formula & symmetry & system & method & remark & result \\
\hline
hydroxylated monoclinic ZrO2(-111), with 4.5 bridging OH per nm² & - & band of the bend of OH bonded to Hf and two Zr (the higher in wavenumber of 2 such; one mode per cell) at the reacting site before the step O-H* + O-HfCl3* → (O)2HfCl2* + HCl (earlier: HfCl4 binds at O-H and loses Cl as HCl), 1.3 nm² cell & rev-vdW-DF2 & not checked against measurements & out-of-plane IR intensity per cell 36 km/mol \\
amorphous InGaZnO_x (In/Ga/Zn molar ratio 2/3/1) & - & O atom (bonded to 2 In and 1 Ga; 3.02 Å from the defect) at an O vacancy (charge 0; the missing O was bonded to 3 In; nearest metals In at 1.4 Å, In at 2.1 Å, In at 2.2 Å, Ga at 3.1 Å and Zn at 3.3 Å) & HSE06 on r2SCAN geometries & such values missed their lab check; a learned potential made the glass & ¹⁷O quadrupolar coupling constant C_Q 6.52 MHz \\
GaN & - & vacancy–O defect pair (v_Ga–O_N), net spin moment: 1 μB for charge -1, 0 μB for charge -2 & r2SCAN & such barriers missed their lab check, and real ones can be far lower & classical e⁻ capture barrier (CCD curve crossing, q_initial = -1) 0.10 eV; Marcus barrier for electron capture in charge state -1 0.20 eV \\
transition state of the gas-phase silylation Ni(Me-amd)2 + Si2H6 → Ni(Me-amd)(SiH3) + SiH3N(C(CH3)(NCH3))(CH3) & - & triplet path; Me-amd: N,N'-dimethylacetamidinate & ωB97X-D3(BJ) & - & length of the breaking Ni–N bond 2.08 angstrom; Ni–N Mayer BO (bond being broken) 0.44; scissile Si–Si bond length 2.43 angstrom; Mayer bond order for the silicon–silicon bond being cleaved 0.74; bond-forming Ni···Si distance 2.75 angstrom; MBO of the forming Ni–Si bond 0.25 \\
one N atom on free-standing graphene with a divacancy rebuilt as three pentagons and three heptagons & - & at the transition state for passing through & r2SCAN+rVV10 & bonds of the sheet break open & distance from the midplane of the sheet 0.00 angstrom; N Bader charge -1.45 e; local magnetic moment of N (PAW sphere) 0.00 Bohr magnetons; shortest distance between the guest N and the C atoms of the sheet 1.28 angstrom; maximum displacement d_max of any atom in the sheet 0.39 angstrom; strain energy of the sheet 3.21 eV \\
rock salt AlN with P on 4.17% of the anion sites & - & stress-free, Al48P2N46 cell & HSE06 on r2SCAN+rVV10 geometries & the same calculation in r2SCAN+rVV10 missed its lab check & energy relative to the wurtzite-type (B4) structure 389.2 meV per formula unit \\
reaction of Si(OH)3-PH2 (a cluster model of phosphorus-doped silicon) with water in aqueous solution that cleaves the Si-P bond & - & 3 additional explicit water molecules, pure water, direct pathway without an adduct, not the lowest path found & ωB97M-V/C-PCM//B3LYP-D4 & this method missed its lab check & Gibbs energy of activation at 25 °C taken as the largest increase from the reactants or any preceding minimum 118.2 kJ mol⁻¹ \\
interstitial O near the interface of SiO2 with Al0.25Ga0.75N of either polarity & - & 2.4 Å into the Al0.25Ga0.75N from interface 2, the N face, (000-1), of Al0.25Ga0.75N against SiO2, bonded to 2 Al + 2 Ga at charge +2, bonded to 2 Al + 1 Ga at charge -2 & r2SCAN & one site in one model; includes a wider rearrangement of the stack; the defect moves or rebonds away from this site; the same calculation in HSE06 missed its lab check & defect transition level (+2/0) above EV of Al0.25Ga0.75N 1.02 eV \\
the reaction (CH3)2NNH2* → N(CH3)2* + NH2* on Ir(111) precovered with 7.8 CO per nm² & - & 1.03 nm² cell & harmonic transition-state theory on r2SCAN+rVV10//rev-vdW-DF2 & the same calculation in rev-vdW-DF2 missed its lab check on clean surfaces' barriers; the layer rearranges into a higher form than its reference, and a lower one may exist; any barrier to entering the layer is left out; may be too fast, as any rise to the separated fragments isn't counted & common logarithm of the reaction probability per surface collision from the gas phase at 300 °C, layer blocking not included 0.0 \\
polar orthorhombic HfO2 & No. 29 & La-on-Hf substitution (La_Hf), charge +2, spin 3/2, about C1 symmetry, nucleus: O with 1 O at 2.08 Å and 4 Hf at 2.20 to 2.32 Å, 6.33 Å from the atom with the most spin & PBEsol on HSE06 geometries & a lower, rearranged state exists; the ground state is unsure; the defect's images may have set the spin's place; the electron may be partly the host's own & ¹⁷O isotropic hyperfine coupling constant -15.3 MHz; electron–nuclear dipolar coupling constant T for ¹⁷O (A∥ = A_iso + 2T) -18.4 MHz; CQ(¹⁷O) -5.13 MHz; atomic spin population (Voronoi partitioning) 0.349 electrons \\
(101) surface of α-cristobalite SiO2 with 4.9 NH2 groups per nm² & - & gain peak (mostly the antisymmetric N-H stretch of weakly hydrogen-bonded NH2 bonded to Si) in the infrared difference spectrum (after less before, reacting groups only, field normal to the surface, 20 cm-1 line width) of the step N-H* + HfCl4 → N-HfCl3* + HCl, A_cell = 1.6 nm² & r2SCAN+rVV10 & such values missed their lab check in r2SCAN+rVV10; one of several forms of this termination; the product may have lower forms & harmonic vibrational frequency 3591 cm⁻¹ \\
Ru2Al3 & No. 139 & Ar bound to the Ru vacancy, Ar with 9 Al and 5 Ru neighbors, including vacancy formation, chemical potentials from gaseous Ar and pure Ru & PBEsol on rescaled r2SCAN geometries & not checked against measurements & solution energy E_sol excluding zero-point energy 8.03 eV; solution energy including r2SCAN zero-point energy 8.06 eV \\
clean surface of Al2O3 in the amorphous phase & - & O atom (in C2H5O; bonded to C, and to Al of the surface; accepting an H bond from O) of reacted EtOH (split into C2H5O (on Al) and H (on O)), 0.90 nm⁻² coverage & PBEsol ΔSCF on r2SCAN+rVV10 geometries & one small patch, and a learned potential made the glass; other products may be lower & binding energy Eb of the oxygen 1s level with respect to the vacuum level of the surface without adsorbates (calibrated to one measured line) 537.18 eV; O 1s CLS relative to the substrate component 0.29 eV \\
an extra Ta atom in organosilicate glass (SiCOH) with two methyl groups to three Si & - & mean over cells' lowest sites & DD-PBE0 on r2SCAN geometries & not checked against measurements; the glass is a bond-switching model & (1+/2+) CTL above the VBM 4.21 eV; (0/1+) CTL above the VBM 5.68 eV \\
a-Si4O5N2 & - & reaction Si-O + HBr → Si-Br + H-O of one molecule with one Si-O bond, for one 1.62 Å Si–O bond selected for low transition-state energy, attacked Si coordinated by 2 O and 2 N, leaving O by 2 Si, Si–O–Si angle 132° & r2SCAN on r2SCAN+rVV10 geometries & the same calculation in r2SCAN+rVV10 missed its lab check on reaction energies; a learned potential made the glass; the attacked bond doesn't fully break & product-state energy with the free molecule plus empty glass as the zero of energy (negative = more stable) 0.52 eV \\
cristobalite-like GeSe2 & No. 122 & Ag interstitial defect (Ag_i) & r2SCAN+rVV10 with HSE06 band edges & a lower state may be missing; less sure for a partly filled d or f shell & (1−/1+) CTL above the VBM 1.80 eV; (1−/1+) CTL below the CBM 0.58 eV \\
SiH3CH3* splitting into CH3* and SiH3* on the (111) facet of C54-TiSi2, Si-terminated, with 5.9 I per nm² preadsorbed & - & lateral cell area: 1.36 nm² & harmonic transition-state theory on RPBE//rev-vdW-DF2 & the layer has a lower arrangement that the search missed; DFT didn't follow the whole path & common logarithm of the reaction probability per surface collision from the gas phase at 300 °C, layer blocking not included -28.1 \\
aqueous Si-Si bond cleavage of SiHF-Si by OH⁻ plus N(CH3)4⁺, ten-atom silicon cage capped with H, edge site, as on the (100) face (cluster model) & - & associative reaction path, 1 M etchant as a preformed complex, 3 added explicit waters & ωB97M-V/SMD//B3LYP-D4 & this method missed its lab check; rough, as its top isn't a saddle & in vacuo electronic energy contribution to the free energy of activation at 25 °C -56.2 kJ mol⁻¹; continuum solvation component of the Gibbs free energy barrier at 25 °C 23.2 kJ mol⁻¹; ΔZPVE term in ΔG‡ (25 °C) 2.9 kJ mol⁻¹; thermal enthalpy correction to ΔG‡ (excluding ZPE) at 25 °C 2.8 kJ mol⁻¹; −TΔS‡ at 25 °C 51.2 kJ mol⁻¹ \\
Ti-O bond scission in Ti(OSiH3)2(OH)-OSiH3 (Ti silicate cluster model) by aqueous HF in the presence of H3O⁺ & - & 3 additional explicit water molecules, 1 M preassociated etchant, incoming ligand binds to the metal first & LC-ωPBE-D3(BJ)/SMD//B3LYP-D4 & this method missed its lab check; the change with temperature is unreliable; the metal has fewer neighbors than in many solids, so may react far more easily than its film; the metal may hold too few waters; ωB97M-V's barriers on metals are below measured ones; forms with a further bridge, which can be much lower, were left out & base-10 logarithm of the per-bond Eyring rate in s⁻¹ at 80 °C and a pre-associated etchant concentration of 1 mol L⁻¹ 7.4 \\
Si-rich hydrogenated amorphous silicon nitride (a-SiN:H, 13 at.% H, Si52N56H16 supercell) & - & reaction Si-Si + NH3 → Si-NH2 + H-Si of one molecule with one Si-Si bond, one site selected for a low-lying transition state, d(Si–Si) = 2.6 Å, attacked Si with 2 N and 2 Si neighbors, leaving Si with 1 N and 3 Si, ∠ at the latter = 109°, 112° and 126° from this bond & rev-vdW-DF2 on r2SCAN+rVV10 geometries & not checked against measurements; the glass is a bond-switching model & relative energy ΔE of the reactant complex (free gas + empty glass = 0) -0.53 eV \\
the reactant complex of the gas-phase abstraction Sc(MeCp)3 + OH → Sc(cyclo[C(CH2)CHCHCHCH])(MeCp)2 + H2O & - & doublet & ωB97M-V//ωB97X-D3(BJ) & not checked against measurements & enthalpy change from the free reactants at 298 K -242.0 kJ mol⁻¹ \\
zinc-blende GaP & F-43m & O on P's site, charge +1, C3v symmetry, atom: the defect's O, with 3 Ga as neighbours & r2SCAN & - & on-site force constant along the stiffest axis (all other atoms fixed) 8.97 eV/Å²; middle eigenvalue of the on-site force-constant matrix with all other atoms held fixed 8.91 eV/Å²; on-site IFC (softest axis, other atoms fixed) 3.92 eV/Å² \\
additional F atom in a-Cu50Ta50 & - & single-cell value, strongest binding site, Ta neighbor distances 2.14/2.17/2.24/2.53 Å, w/o ZPE & RPBE on rescaled r2SCAN geometries & not checked against measurements; a learned potential made the glass & energy of solution per solute atom at the most favorable site with respect to gas-phase F2 -1.70 eV \\
bare bixbyite In2O3(111) & - & Cl atom (in Cl3Zr; bonded to Zr, and to In of the surface; one of 2 alike) of reacted ZrCl4 (split into Cl3Zr (on In and O) and Cl (on In)), coverage 0.56 per nm² & r2SCAN ΔSCF on r2SCAN+rVV10 geometries & not checked against measurements; other products may be lower & Cl 2p3/2 BE shift (reference: Cl attached to Zr in ZrCl4 vapor) -2.21 eV; ΔBE_initial(Cl 2p3/2) vs. Cl bonded to Zr in ZrCl4(g) -0.98 eV; final-state relaxation contribution to the Cl 2p3/2 chemical shift from chlorine bonded to zirconium in the free ZrCl4 molecule -1.23 eV \\